| Crystal | Symmetry | System | Method | Remark | Result |
|---|---|---|---|---|---|
| NiSi(111) slab with one In atom substituted at the Ni site 0.5 Å below its Ni/Si-terminated surface | - | lattice parameters b < a < c | BEEF-vdW on rescaled rev-vdW-DF2 geometries | the same calculation in rev-vdW-DF2 missed its lab check on pure metals; a host atom moved far off its site | substitution energy of In for Ni (In referenced to gas-phase InH$_{3}$ minus 3/2 H$_{2}$, Ni to ferromagnetic bulk Ni) -1.40 eV |
| V$_{3}$CAs | Cmcm | DFT-r2SCAN optimised structure, a$_{0}$ < c$_{0}$ < b$_{0}$ | r2SCAN + SOC + Boltzmann transport with a constant mean free path | the same calculation in r2SCAN missed its lab check | ordinary Hall coefficient for B ∥ a and ω$_{cτ}$ ≪ 1 at 295 K (R$_{H}$ < 0 for electrons) -1.30 ×10⁻¹⁰ m³/C; ordinary Hall effect (OHE) coefficient in a weak b-axis magnetic field at 295 K (negative for electrons) -0.702 ×10⁻¹⁰ m³/C; ordinary weak-field Hall coefficient at 295 K with the field along the c axis (negative for electron-like carriers) -2.28 ×10⁻¹⁰ m³/C; ordinary Hall effect (OHE) coefficient averaged over orientations at 295 K (weak field, negative for electrons) -1.43 ×10⁻¹⁰ m³/C |
| clean Si(001)-(2×1) apart from the reaction site | - | reaction SiHCl2* → SiHCl* + Cl* (decomposition of an adsorbed fragment; the group's Cl moves to a surface Si atom that is three or more bonds from its site, and its Si atom bonds to a surface Si atom that is two bonds from its site) at the two atoms of one dimer (Si-SiHCl2 and Si-H), 2.36 nm² slab cell | HSE06-D3(BJ)//r2SCAN+rVV10 | not checked against measurements; a state with two lone dangling bonds may have a lower, spin-polarized form | energy change of the reaction -0.59 eV |
| HfO2/SiO2 on Si(001) (model 2) | - | O atom (bonded to 2 Si at 1.62 to 1.67 Å with an angle of 144°; 3.0 Å from the defect's centre; 1.0 Å into the amorphous SiO2 from the Si/SiO2 interface at the channel's upper face) at a Si dangling bond (backed by three Si) (charge 0; spin moment 1 μB; 0.8 Å into the Si from the Si/SiO2 interface at the channel's upper face) in a stack | r2SCAN ΔSCF on HSE06 geometries | atoms' shifts narrowly missed their lab check; one small model of the interface; the mean of any spin-split line | O 1s binding energy shift with respect to the average peak position within the amorphous SiO$_{2}$ on top of the channel without the defect -0.96 eV |
| surface reaction CH$_{3}$OH(ads) → CH$_{3}$O(ads) + H(ads) on Ru(0001) precovered with 1.9 ethylcyclopentadienyl groups per nm² | - | simulation cell of 1.59 nm² in the surface plane | rev-vdW-DF2 | this method missed its lab check on clean surfaces' barriers; any barrier to entering the layer is left out | TS energy vs. gas-phase reactant 0.05 eV |
| Mo(NtBu)2(NMe2)2 adsorbed on bare Co(0001) | - | not dissociated, surface concentration 0.68E14 cm-2 | vdW-DF2 | the same calculation in r2SCAN+rVV10 missed its lab check; partly dissociated, with a bond stretched by over 18% | adsorbate binding energy E$_{b}$ (more negative = stronger binding) -0.41 eV |
| Ga$_{2}$O$_{3}$ (amorphous) | - | O atom (bonded to 3 Ga; 3.12 Å from the defect) at an O vacancy (charge +2; the missing O was bonded to 3 Ga; nearest metals Ga at 2.4 Å, Ga at 2.4 Å, Ga at 3.0 Å, Ga at 3.2 Å and Ga at 3.5 Å) | HSE06 on r2SCAN geometries | such values missed their lab check; a learned potential made the glass; includes a lasting rearrangement of the glass | ¹⁷O quadrupole coupling constant (C_Q) 3.75 MHz |
| aqueous [VO2Cl2(OH)]²⁻ | - | trigonal bipyramidal, singlet | ωB97M-V/SMD//B3LYP-D4 with no outer waters | - | HOMO level -9.473 eV; lowest unoccupied MO energy (orbital may be spatially diffuse) 0.304 eV; solvation free energy (continuum model) -800.8 kJ/mol; μ (center-of-mass origin) 1.80 D |
| SiCl2(CH3)2 adsorbed on Ir(111) | - | - | r2SCAN+rVV10//rev-vdW-DF2 | the same calculation in rev-vdW-DF2 missed its lab check on binding energies | ΔG of adsorption at 200 °C and a pressure of 10 Pa, harmonic adsorbate model 0.45 eV; ΔG of adsorption at 300 °C and a pressure of 10 Pa, harmonic adsorbate model 0.69 eV; ΔG of adsorption at 400 °C and a pressure of 10 Pa, harmonic adsorbate model 0.93 eV |
| solid Hf(C6H7N2)2(NMe2)2 (C6H7N2 has SMILES CN=c1cccc[n-]1) | - | molecular crystal, space group Fdd2, 2 formula units per primitive cell, hypothetical packing copied from the Ti analogue | rev-vdW-DF2 | - | average hafnium–nitrogen bond length 2.197 Å; smallest intermolecular C–H separation 2.71 Å; min. intermol. H-H dist. 2.16 Å; smallest intermolecular N–H separation 2.85 Å |
| a free-standing (-111) film of 3 cation layers cut from monoclinic (P21/c) ZrO2 | - | in-plane lattice relaxed, with areas as cut, bare | HSE06 on r2SCAN+rVV10 geometries | not checked against measurements | surface energy per unit area (mean of both faces) 1.0 J/m²; excess energy over the monoclinic bulk crystal (space group P21/c) 457.3 meV per cation; magnitude of the vacuum-level step across the film 0.00 eV |
| β-Si3N4(0001) with 6.0 NH2 and 6.0 NH per nm² | - | surface N atom (bonded to 2 H and Si, and to B of the adsorbate; donating an H bond to N; level with the adsorbate-free surface's top heavy atom) beside intact adsorbed BMe3, coverage 0.67 per nm² | r2SCAN ΔSCF on r2SCAN+rVV10 geometries | its lab check passed, but had no case like this | nitrogen 1s ionisation energy referred to the adsorbate-free surface's vacuum level after calibration against a single measured line 402.78 eV; N 1s relative binding energy (substrate line set to zero) 2.36 eV; initial-state term of ΔE$_{B}$(N 1s) relative to the substrate line 1.64 eV; N 1s final-state shift vs. the substrate line 0.72 eV |
| amorphous oxide of In and Ga in the atomic ratio 2:1 | - | O atom (neighbours Ga at 1.91 Å (which has 4 O), Ga at 1.97 Å (5 O), In at 2.23 Å (5 O), In at 2.26 Å (5 O); 2.9 Å from the defect) at an O vacancy (charge +2; the missing O was bonded to 2 In and 1 Ga; nearest metals Ga at 1.8 Å, In at 2.5 Å, In at 2.6 Å, In at 2.9 Å and In at 3.4 Å) | r2SCAN meta-GGA | such values missed their lab check; a learned potential made the glass; includes a lasting rearrangement of the glass | ¹⁷O quadrupole coupling constant (C_Q) -3.05 MHz; asymmetry parameter of the nuclear quadrupole interaction 0.20 |
| Sn$_{2}$Lu | Cmcm | r2SCAN cell and atomic positions, with b > a > c | r2SCAN meta-GGA | - | Sharvin conductance per unit area through the (001) plane 0.586 ×10¹⁵ S/m²; Sharvin conductance per unit area through the (100) plane 0.492 ×10¹⁵ S/m²; Sharvin conductance per unit area through the (010) plane 0.418 ×10¹⁵ S/m²; Sharvin conductance per unit area through the (110) plane 0.486 ×10¹⁵ S/m²; Sharvin conductance per unit area through the (101) plane 0.526 ×10¹⁵ S/m²; Sharvin conductance per unit area through the (011) plane 0.586 ×10¹⁵ S/m² |
| perovskite-type SrTiO$_{3}$ in which barium replaces 1 of the strontium atoms in 4 formula units | - | (110) film at +2% biaxial strain, space group Pm, pseudocubic axes a ≤ b, single domain at 0 K and fixed strain | DFT-LDA | the same calculation in r2SCAN+rVV10 missed its lab check; a very soft mode makes the permittivity uncertain normal to the film; for one orientation of the dopants; the cell is polar, so this may be a frozen ferroelectric's response; omits the quantum motion that keeps real SrTiO3 non-polar | mean static dielectric constant ε$_{0}$ 165; static out-of-plane permittivity 178; static dielectric constant along a 213; static dielectric constant along b 213; static dielectric constant along c 68.9 |
| H in-diffusion at Si-terminated NiSi$_{2}$(111) | - | 2.0 hydrogen atoms nm⁻², surface to subsurface (depth ≤ 2.58 Å), most stable site in each region | r2SCAN+rVV10 on rescaled rev-vdW-DF2 geometries | not checked against measurements | zero-point-exclusive overall barrier height 2.00 eV |